Crystal & System & Functional & Remark & Result \\
\hline
cyclo[C(O)CCHCH2CHCCH2CH2] surface species on platinum (111) & - & r2SCAN+rVV10//rev-vdW-DF2 & the same calculation in rev-vdW-DF2 missed its lab check & formation energy (gas-phase references: H2O, CH4, H2) 8.25 eV \\
atomic C adsorbed on Al-terminated γ-TiAl(110) precovered with 15.3 Al per nm² & simulation cell of 1.37 nm² in the surface plane & r2SCAN+rVV10//rev-vdW-DF2 & the same calculation in rev-vdW-DF2 missed its lab check on clean surfaces; the slab's lower magnetic state isn't used & E_f (vs. CH4(g), H2(g)) 1.35 eV; change in adsorption energy relative to the clean surface (positive = weaker binding) 0.01 eV \\
interstitial Cl in amorphous In-Ga oxide (In:Ga = 1:2) & mean over sites, Fermi level at the conduction band minimum, against ½Cl2 & HSE & a learned potential made the glass; not checked against measurements & formation energy in charge state -1 -0.56 eV \\
AlH2 adsorbed on the Al/Cu-terminated (001) surface of η2-CuAl, indexed with b < c < a & - & RPBE//rev-vdW-DF2 & the same calculation in rev-vdW-DF2 missed its lab check & E_f relative to Al(s) and H2(g) -0.18 eV \\
interstitial O near the interface of amorphous HfO2 on amorphous Al2O3 & 5.8 Å into the amorphous HfO2 from interface 1, bonded to 3 Hf + 1 O at charge +2, bonded to 4 Hf at charge -2, Fermi level at the VBM of amorphous HfO2, against O2 molecules & HSE & one site in one model; not checked against measurements & defect formation energy in charge state +2 -1.36 eV; defect formation energy in charge state +1 -0.09 eV; defect formation energy in charge state 0 0.81 eV \\
interface-adjacent O vacancy for o-Hf0.5Zr0.5O2(100) on a-Al2O3 & 3.9 Å into the amorphous Al2O3 from interface 2, at a site bonded to 3 Al, Fermi level at the VBM of orthorhombic Hf0.5Zr0.5O2, against O2 molecules & r²SCAN & one site in one model; not checked against measurements & defect formation energy in charge state +1 3.96 eV \\
CHCHCHCHCH adsorbed on Al-terminated NiAl(100) & - & RPBE//rev-vdW-DF2 & the same calculation in rev-vdW-DF2 missed its lab check & E_f (vs. CH4(g), H2(g)) 5.43 eV \\
CHCC on Al/Ru-terminated RuAl(110) & - & r2SCAN+rVV10//rev-vdW-DF2 & the same calculation in rev-vdW-DF2 missed its lab check; the slab's lower magnetic state isn't used & E_f (vs. CH4(g), H2(g)) 4.23 eV \\
H_i near the SiO2/Si(001) interface in model 2 & 7.0 Å deep on the Si side of interface 2, 2 Si bonds for q = +1, 1 Si bonds for q = -1, EF = E_VBM(Si), μ from H2 molecules & HSE & one site in one model; its depth differs with its charge; not checked against measurements & defect formation energy in charge state -1 2.37 eV \\
Ru(CH2CHCHCH2) on O-precovered Ru(10-15) (8.9 O/nm²) & simulation cell of 1.35 nm² in the surface plane & rev-vdW-DF2 & this method missed its lab check on clean surfaces; the layer rearranges into a higher form than its reference, and a lower one may exist; the search may have missed a lower arrangement of the layer & formation energy with Ru(s), CH4(g) and H2(g) as reference states 3.56 eV \\
O vacancy near the interface of HfO2/SiO2 on Si(110) & 1.9 Å into the amorphous SiO2 from interface 1, the upper (110) face of Si against SiO2, at a site bonded to 2 Si, Fermi level at the VBM of Si, against O2 molecules & HISS & one site in one model; the defect moves or rebonds away from this site; not converged with the cell's size; not checked against measurements & defect formation energy in charge state +2 5.21 eV \\
H interstitial near the interface between HfO2 and Ga-terminated GaAs(001) & 4.4 Å into the amorphous HfO2 from interface 2, the lower cation-terminated (001) face of GaAs against HfO2, bonded to 1 O at charge +1, bonded to 2 Hf at charge -1, Fermi level at the VBM of GaAs, against H2 molecules & r²SCAN & one site in one model; not checked against measurements & defect formation energy in charge state -1 1.18 eV \\
cyclo[CH(SiH2)CHCHCHCH] in the adsorbed state on the (210) facet of HfSi terminated by silicon (Miller indices for b < c < a) & - & optB88-vdW//rev-vdW-DF2 & the same calculation in rev-vdW-DF2 missed its lab check & formation energy (gas-phase references: SiH4, CH4, H2) 4.51 eV \\
Ga substituting for As near the interface of Al2O3 with the cation-terminated In0.5Ga0.5As(001) surface & 7.9 Å into the In0.5Ga0.5As from interface 2, the lower cation-terminated (001) face of In0.5Ga0.5As against Al2O3, at a site bonded to 2 Ga + 2 In, Fermi level at the VBM of In0.5Ga0.5As, against α-Ga and grey As & HSE & one site in one model; not converged with the cell's size; a hybrid's energy for a metal is a doubtful reference; not checked against measurements & defect formation energy in charge state +2 2.67 eV \\
substitutional N on an O site near the amorphous SiO2/amorphous InGaZnO4 interface & 0.3 Å into the amorphous SiO2 from interface 1, at a site bonded to 1 In + 1 Si + 1 Zn, Fermi level at the VBM of amorphous InGaZnO4, against N2 molecules and O2 molecules & HSE & one site in one model; not checked against measurements & defect formation energy in charge state 0 4.89 eV \\
SiCl adsorbed on Ni-terminated δ-Ni2Si(100) (axes b < a < c) precovered with 3.8 SiCl per nm² & simulation cell of 1.05 nm² in the surface plane & rev-vdW-DF2 & this method missed its lab check on clean surfaces & formation energy (gas-phase references: SiH4, HCl, H2) -1.97 eV; change in adsorption energy relative to the clean surface (positive = weaker binding) -0.22 eV \\
WCl/WSi2(112) adsorption system (tetragonal phase, Si-terminated, 12.1 Si/nm² preadsorbed) & simulation cell of 1.24 nm² in the surface plane & rev-vdW-DF2 & this method missed its lab check on clean surfaces & formation energy with W(s), HCl(g) and H2(g) as reference states -0.85 eV; change in adsorption energy relative to the clean surface (positive = weaker binding) 0.20 eV \\
SiH2I adsorbate on RhSi(011) in the MnP structure type (axis setting b < a < c), Si-terminated and precovered with 12.6 Si atoms per nm² & simulation cell of 1.58 nm² in the surface plane & rev-vdW-DF2 & this method missed its lab check on clean surfaces; the search may have missed a lower arrangement of the layer & formation energy (gas-phase references: SiH4, HI, H2) -1.54 eV; change in adsorption energy relative to the clean surface (positive = weaker binding) 0.78 eV \\
interstitial K near the interface of SiO2 on Si3N4 & 2.6 Å into the amorphous SiO2 from interface 2, bonded to 7 O at charge +1, Fermi level at the VBM of amorphous Si3N4, against bcc K & r²SCAN & one site in one model; not checked against measurements & defect formation energy in charge state +1 -3.32 eV \\
V_Ga near the interface of pseudomorphic Al0.5Ga0.5N on GaN(0001) & 4.1 Å into the Al0.5Ga0.5N from interface 1, the Ga face, (0001), of GaN against Al0.5Ga0.5N, at a site bonded to 4 N, Fermi level at the VBM of GaN, against α-Ga & HISS & one site in one model; the defect moves or rebonds away from this site; a hybrid's energy for a metal is a doubtful reference; not checked against measurements & defect formation energy in charge state +3 5.19 eV; defect formation energy in charge state +2 6.56 eV \\
self-trapped holes (a peroxide at charge +2) in amorphous Ga-Zn oxide (Ga:Zn = 1:1) & within a few angstroms of one oxygen site at the valence band top, originally bonded to gallium at 1.85 Å and zinc at 1.92 and 2.04 Å, Fermi level at the conduction band bottom, relative to the film without the defect & HSE & a learned potential made the glass; not checked against measurements, and a related check on crystals missed; one site in one model & formation energy in charge state +2 4.14 eV \\
SiH3SiH2 adsorbed on the Ni/Si-terminated (111) surface of NiSi precovered with Ni at 7.8 nm⁻² & simulation cell of 1.16 nm² in the surface plane & optB88-vdW//rev-vdW-DF2 & the same calculation in rev-vdW-DF2 missed its lab check on clean surfaces; an adsorbate has partly split; an adsorbed state may be short-lived & E_f (vs. SiH4(g), H2(g)) -2.47 eV; change in adsorption energy relative to the clean surface (positive = weaker binding) -1.46 eV \\
Ir(CH2CHCH2) on N-precovered Ir(111) (5.8 N/nm²) & simulation cell of 1.03 nm² in the surface plane & RPBE//rev-vdW-DF2 & the same calculation in rev-vdW-DF2 missed its lab check on clean surfaces & formation energy with Ir(s), CH4(g) and H2(g) as reference states 4.07 eV; change in adsorption energy relative to the clean surface (positive = weaker binding) 0.54 eV \\
SiN(CH3)2 adsorbed on the Ru/Si-terminated (110) facet of RuSi with CsCl-type structure at an Si precoverage of 14.4 per nm² & simulation cell of 0.97 nm² in the surface plane & optB88-vdW//rev-vdW-DF2 & the same calculation in rev-vdW-DF2 missed its lab check on clean surfaces; the surface itself rearranges & E_form using CH4, NH3, SiH4 and H2 gases as references 0.92 eV; change in adsorption energy relative to the clean surface (positive = weaker binding) 0.49 eV \\